| formula | space group | functional | result |
|---|---|---|---|
| Cs2K2ZnBi2 | R-3m | r²SCAN+rVV10 shifted to the HSE06 gap | calculated onset above band gap 0.62 eV; onset of direct absorption at 10 per μm 2.19 eV; direct absorption at 589 nm 7.0 per μm; efficiency of an ideal solar cell 0.5 μm thick by direct absorption 17.8 % |
| PdPtSi | Pnma | DFT-r2SCAN | colour CIELAB (L*) 78; colour CIELAB (a*) 1; colour CIELAB (b*) 7; colour CIELAB (C*) 7 |
| Y2Zr2GaSb | I4mm | DFT-r2SCAN | site moments (Zr) 0.49 μB |
| Ba2Ga2Ge | C2/m | DFT-r2SCAN | mean interband ε2 from 800 to 2500 nm 19 |
| NbPd2Al3 | P4/mmm | DFT-r2SCAN | quadrupole coupling size (Pd) 53.7 MHz; highest NQR line (Pd) 16.1 MHz |
| HfTi2C3 | Immm | DFT-r2SCAN | mean Bader charge (Hf) 2.03 e; mean Bader charge (Ti) 1.80 e; mean Bader charge (C) -1.88 e |
| Cs4PtAs2 | R-3m | r²SCAN+rVV10 shifted to the HSE06 gap | refractive index at long wavelengths 2.61; electronic permittivity 6.83; birefringence at long wavelengths 1.077; birefringence at 589 nm 1.661; onset of direct absorption at 1 per μm 1.09 eV; calculated onset above band gap 0.15 eV |
| AgTe2Se3 | Immm | r²SCAN+rVV10 | colour CIELAB (L*) 88; colour CIELAB (a*) -1; colour CIELAB (b*) -2; colour CIELAB (C*) 3 |